Crystal, Symmetry, Case, Functional, Remark, Result
ordered Mg0.2Cd0.8O, "I-4, #82", "substitutional S on the O site (SO) (next to 4 Cd), on 1 of 20 sublattice sites", mBJ, -, calculated widest gap near the Fermi level 2.026 eV; calculated gap between filled and empty levels 2.026 eV
K2CuVS4, Fddd, "(100) surface, 6.7 Å film", HSE06 hybrid DFT, doubtful, ionization potential 4.17 eV
sodium carbodiimide, "C2/m, #12", "(010) facet, 9.9 Å thick layer", r2SCAN+rVV10, -, ionization potential 4.51 eV
MgNbPd6, "P4/mmm, #123", "neutral Pd-site vacancy (VPd) (next to 4 Mg and 8 Pd), 32-atom cell, μi = μi(pure element)", DFT-LDA, doubtful: it includes the strain energy of another functional's geometry, defect formation energy 1.97 eV